Computed values

Σ7 (321)[-111] symmetric tilt grain boundary in CsCl-type RhAl by r2SCAN + Landauer transport (remark: this method missed its lab check on pure metals' clean boundaries) -> specific resistance 3.15 fΩ m², mean electron reflection probability 57.1 %, G/A (Landauer) 0.1814 ×10¹⁵ S/m²
B2 TiOs (Pm-3m), r2SCAN structure by LAK + Boltzmann transport with a constant relaxation time (remark: the same calculation in r2SCAN missed its lab check on Hall coefficients for a constant mean free path) -> ordinary Hall coefficient R0 in the weak-field limit at 295 K (negative for electron-like carriers) 6.75 ×10⁻¹⁰ m³/C
amorphous HfO2 with 6.7×10¹⁴ OH/cm², reaction O-H* + HfCl4 → O-HfCl3* + HCl at a full inhibitor layer of 3-hexyne (bound by hexyne + H* → C6H11*; 2.5 per nm²), less one molecule per cell,, 1.19 nm² cell, gas at 10 Pa by transition-state theory on HSE06-D3(BJ)//r2SCAN+rVV10 (remark: not checked against measurements; one patch of a glass that a learned potential made; with estimated vibrations) -> base-10 logarithm of the per-site net rate in s⁻¹ at 150 °C, assuming no competing reactions 4.2, base-10 logarithm of the per-site net rate in s⁻¹ at 250 °C, assuming no competing reactions 4.1, base-10 logarithm of the per-site net rate in s⁻¹ at 350 °C, assuming no competing reactions 4.1
amorphous In-Zn oxide (In:Zn = 2:1), O atom (bonded to 4 In; 3.07 Å from the defect) at an O vacancy (charge +2; the missing O was bonded to 4 In; nearest metals In at 2.0 Å, In at 2.1 Å, In at 2.3 Å, In at 2.6 Å and In at 3.4 Å) by DFT (r2SCAN) (remark: not checked against measurements; a learned potential made the glass; without the cell's charged background, about 0.2 eV higher per unit of positive charge; with the core hole its sign may differ) -> O 1s binding energy shift in the initial-state approximation, relative to the O mean in the pristine film -0.69 eV, O 1s binding energy shift in the initial-state approximation, relative to the same atom without the defect -0.02 eV